Calculated properties

Compound & Space group & System & Theory & Remark & Result \\
\hline
a-InGaZnO4 at a low density of 5.24 g/cm³ & - & O atom (bonded to 2 In, 1 Ga and 1 Zn; 3.63 Å from the defect) at an O vacancy holding one H (charge -1; as H on metal; the missing O was bonded to 1 In, 1 Ga and 1 Zn; nearest metals In at 1.5 Å, Ga at 1.7 Å, Zn at 1.9 Å, Zn at 3.4 Å and Zn at 3.4 Å) & r²SCAN & not checked against measurements; a learned potential made the glass; metals trap two of the electrons, and in HSE06 such forms are almost never as stable as charge +1; without the cell's charged background, about 0.2 eV higher per unit of positive charge; with the core hole its sign may differ & O 1s BE shift (initial state only) vs. mean O BE of the defect-free film 0.00 eV; initial-state ΔBE(O 1s) vs. the same atom without the defect 0.05 eV \\
Hf & P63/mmc & coherent twin boundary on (10-11) & r²SCAN & rough & expansion normal to the fault plane 0.09 Å \\
amorphous Si3N4 with surface densities of 4.3 NH2 and 4.3 NH per nm² & - & reaction hexyne → C6H10* (in which the surface's Si-N bond parts; hexyne = 3-hexyne), 1.16 nm² cell & rev-vdW-DF2//r2SCAN+rVV10 & r2SCAN+rVV10 missed its lab check on barriers; its edge-sharing tetrahedra may be unusually reactive; one patch of a glass that a learned potential made; the reference surface relaxed to a lower form; the slab has a lower form; the surface rearranged as it relaxed & ΔE‡ relative to the separated reactants 1.18 eV \\
gaseous SnCpCl3⁺ & - & doublet, cation of: trichloro(cyclopentadienyl)tin & ωB97X-D3(BJ) & - & greatest angle between the Sn–Cl and Sn–Cp vectors 115 degrees \\
gaseous GeF2(NH2)2 & - & name: diaminodifluorogermane & ωB97M-V//ωB97X-D3(BJ) & - & E(cation//cation) − E(cation//neutral) -0.92 eV \\
cubic diamond (C) & - & Al(C) defect, in its lowest form at each charge & HSE & - & Ω_rel for q = -1 with E_F at the valence-band maximum 10.1 Å3; V_rel (q = -1, E_F = CBM) 9.3 Å3; sensitivity of the defect formation energy to biaxial tensile strain in the (001) plane, charge state -1, electron chemical potential at the VBM -523 meV/%; strain sensitivity of the charged-state formation energy at the VBM, q = -1, uniaxial tensile stress along [110], signed per unit tensile strain -259 meV/% \\
Mo_6 cluster on α-cristobalite SiO2(101) (4.9 Si-H/nm²) & - & lowest heaped or upright form & r2SCAN+rVV10 & - & shortest intracluster Mo–Mo distance 2.27 Å; distance to the nearest surface H atom 1.86 Å; net Bader charge of the cluster 0.66 e; net Hirshfeld spin moment of the cluster 0.0 Bohr magnetons; cluster adhesion energy referenced to the unrelaxed gas-phase cluster in its supported shape (positive means bound) 2.63 eV \\
(110) surface of tungsten carrying 8.0 F per nm² on the terrace & - & etch step *WO2F + *F → WO2F2(g) (the W is an adatom, and takes F from the terrace), 1.13 nm² cell & rev-vdW-DF2//r2SCAN+rVV10 & not checked against measurements & ΔE_rxn including desorption of the products 3.25 eV; energy change of the surface reaction up to the adsorbed products, without desorption 0.12 eV; desorption energy of the volatile product 3.13 eV \\